Al2GaCoO6 (No. 13)
functional: HSE06
theoretical minimum direct band gap: 3.96 eV
theoretical band gap with SOC: 3.91 eV

MgGe2S2 (No. 164)
functional: the study of doping limits (r2SCAN, against HSE06's band edges)
p-type Fermi-level pinning energy above the valence-band maximum: -0.94 eV
n-type Fermi-level pinning position below the conduction band edge: -0.21 eV

YLa3O6 (No. 148)
functional: HSE06
theoretical minimum direct band gap: 5.40 eV
theoretical band gap with SOC: 5.37 eV
calculated density: 5.75 g/cc
formation energy with respect to competing phases: 1 meV atom⁻¹

OsRu3Zr2Si2 (No. 224)
functional: r2SCAN
elastic shear modulus: 112 GPa
Young modulus: 292 GPa

TlHfO5As (No. 33), (210)-oriented surface
functional: r2SCAN
ionisation energy: 6.24 eV

PrLuO3 (Pnma)
functional: r2SCAN
calculated density: 8.34 g/cc
formation energy with respect to competing phases: 1 meV atom⁻¹

Ti2Ga2O7 (No. 15)
functional: HSE06
theoretical minimum direct band gap: 5.25 eV
theoretical band gap with SOC: 5.04 eV

Ta4VC5 (I4/m), interstitial H
functional: r2SCAN
binding energy of a single interstitial H atom: -1.61 eV
ΔV on adding one H atom: 3.5 Å3
ΔM_tot of the cell on adding one H atom: 0.13 μ_B